{"formula": "clean Mo(110) vs. amorphous SiO2 with 4.1 OH/nm²", "case": "initial uptake of tetrakis(dimethylamido)molybdenum with no inhibitor, under 10 Pa of precursor", "xc": "transition-state theory on rev-vdW-DF2//r2SCAN+rVV10 (no better than guessing on published processes)", "remark": "this method missed its lab check on sticking probabilities; first steps on ideal surfaces, not a film's selectivity; one patch of a glass that a learned potential made; the slab has a lower form; this approach missed its lab check on selectivity; uptake on Mo(110) may be too high; uptake on SiO2 may be too high", "log10 of the uptake rate ratio of Mo(110) to SiO2 at 150 °C": 0.0, "log10 of the uptake rate ratio of Mo(110) to SiO2 at 250 °C": 0.0, "log10 of the uptake rate ratio of Mo(110) to SiO2 at 350 °C": 0.0}